Crystal; Space group; Case; Functional; Remark; Result
electron-induced heterolytic cleavage MoF3(NH2) → MoF2(NH2)⁺ + F⁻ in the gas phase; -; -; PBE0-D3(BJ)//ωB97X-D3(BJ); not checked against measurements; reaction threshold energy from thermochemistry at 0 K 9.65 eV
Mo(110), with half a layer of O in threefold hollows (2×1); -; F atom (bonded to Si, and to Mo of the surface) of intact adsorbed SiF4, coverage 0.89 per nm²; r2SCAN ΔSCF on r2SCAN+rVV10 geometries; "not checked against measurements; partly dissociated, with a bond stretched by over 18%; at best metastable, as a reacted form is lower"; "F 1s BE shift (after adding the work function of the surface without adsorbates, reference: F attached to Si in SiF4 vapor) -4.93 eV; initial-state component of the F 1s binding energy shift with respect to F bound to Si in gaseous SiF4, vacuum-referenced by adding the adsorbate-free surface's work function -0.97 eV; F 1s core-level shift minus its initial-state part, both relative to F bonded to Si in gas-phase SiF4 and with the adsorbate-free surface work function added -3.96 eV"
LiH⁻ production from (LiH)2(g) by electron attachment with loss of neutral LiH; -; -; B2GP-PLYP-D3(BJ)//ωB97X-D3(BJ); not checked against measurements; reaction threshold energy from thermochemistry at 0 K 1.70 eV
La2Rh2In; P4/mbm; r2SCAN structure; PBEsol + Boltzmann transport with a constant mean free path; not checked against measurements; "transverse ordinary magnetoresistance Δρ/ρ0 (three-axis mean, B × mean free path = 100 T·nm) 2.9 %; transverse ordinary magnetoresistance Δρ/ρ0 (three-axis mean, B × mean free path = 1000 T·nm) 78 %; longitudinal orbital magnetoresistance Δρ/ρ at Bℓ = 100 T nm, averaged over three axes 1.0 %; longitudinal orbital magnetoresistance Δρ/ρ at Bℓ = 1000 T nm, averaged over three axes 16 %"
the reaction CH2C(CH)CH* → CH2CCH* + CH* on Ru/Si-terminated CsCl-type RuSi(110); -; -; optB88-vdW//rev-vdW-DF2; not checked against measurements; energy of reaction with all species adsorbed separately 0.13 eV
germanium impurity at the (10-11)[1-210] symmetric tilt boundary in hexagonal close-packed ruthenium; -; areal solute density 1/0.66 nm⁻²; r²SCAN; only its sign was checked against measurements; "Rice-Wang change in work of separation per solute atom, solute at its most stable site on either fracture surface (negative if embrittling) -1.39 eV; change in ideal work of separation per area, solute in its most stable free-surface site on either side -0.34 J/m²"
substitutional Fe on the W site in freestanding 2H-WSe2 monolayer; -; -; HSE06; such values missed their lab check; "(0/-1) acceptor level above the valence band 1.25 eV; (0/-1) acceptor level below the conduction band 0.83 eV; absolute (0/-1) transition level (vacuum level = 0) -4.23 eV; (-1/-2) double acceptor level above the valence band 2.14 eV; (-1/-2) double acceptor level below the conduction band -0.06 eV; absolute (-1/-2) transition level (vacuum level = 0) -3.34 eV"
w-Al0.75Sc0.25N:Y with Y at 16.7% of cation sites; -; (0001)-oriented film at +3% biaxial strain, single Al28Sc12Y8N48 special quasirandom structure; r2SCAN+rVV10; -; "V per cation 25.01 Å^3; c/a ratio 1.404; mean u parameter 0.4207; in-plane film stress, averaged over the two in-plane directions (tensile > 0) 6.4 GPa"
clean W(110); -; one impact of a neutral 15 eV Ar atom, at normal incidence, aiming point 0.1 Å from the center of the largest gap between surface atoms, line of incidence 1.57 and 1.73 Å from two surface W atoms, substrate at 0 K, depths relative to the highest substrate atom, positive into the substrate; r2SCAN molecular dynamics; one trajectory, not a mean; "distance between the projectile and the closest atom at time 1.3 fs 4.29 Å; distance between the projectile and the closest atom at time 8.9 fs 3.69 Å; distance between the projectile and the closest atom at time 16.6 fs 3.11 Å; distance between the projectile and the closest atom at time 24.5 fs 2.58 Å; distance between the projectile and the closest atom at time 33 fs 2.12 Å; distance between the projectile and the closest atom at time 44.5 fs 1.91 Å"
HF* → F* + H* on Co/Si-terminated CoSi(100); -; -; harmonic transition-state theory on RPBE//rev-vdW-DF2; -; "log₁₀ of the forward rate constant kf (s⁻¹) at 200 °C 7.0; log₁₀ of the forward rate constant kf (s⁻¹) at 300 °C 7.8; log₁₀ of the forward rate constant kf (s⁻¹) at 400 °C 8.4; 300 °C reverse rate constant per site at unit coverages, log10(k/s⁻¹) -0.2; log10 of the reactive sticking probability at 300 °C -6.2"
L11 AgSbTe2; -; relaxed using the r2SCAN functional; HSE06 + Boltzmann transport with a constant relaxation time; "the same calculation in r2SCAN missed its lab check on Hall coefficients for a constant mean free path; without dispersion, so weakly bound layers or chains may lie too far apart; the lattice has imaginary phonons at 295 K in one or more functionals; the mean Hall coefficient's sign depends on the scattering that is assumed"; "ordinary low-field Hall coefficient RH for B ∥ a at 295 K (negative for electrons) -78.0 ×10⁻¹⁰ m³/C; low-field ordinary Hall coefficient RH at 295 K for B ∥ c -53.4 ×10⁻¹⁰ m³/C; direction-averaged initial slope dρ_H/dB of the ordinary Hall resistivity at 295 K (negative if electron-like) -69.8 ×10⁻¹⁰ m³/C"
self-trapped holes (a peroxide at charge +2) in amorphous Ga2O3; -; Fermi level at the conduction band minimum, against the perfect film; r²SCAN; "a learned potential made the glass; not checked against measurements, and a related check on crystals missed"; standard deviation over sites at the top of the valence band of the formation energy (charge +2) 0.42 eV